Calculated properties

According to the study of adsorption in HSE06+D4 (starting from r2SCAN's structures), the Ni2AlSi(110) surface (No. 225) has a COOH adsorption energy (HSE06+D4) of -1.49 eV, a HCOO adsorption energy (HSE06+D4) of -2.02 eV and a HSE06-D4 relative adsorption energy ΔΔE_ads(COOH − HCOO) of 0.53 eV.

At the the study of adsorption in HSE06+D4 (starting from r2SCAN's structures) level, the (0001) surface of Ni8AuSn4Te8 (P63/mmc) shows a COOH adsorption energy (HSE06+D4) of -0.65 eV, a HCOO adsorption energy (HSE06+D4) of -0.52 eV and a HSE06-D4 relative adsorption energy ΔΔE_ads(COOH − HCOO) of -0.13 eV.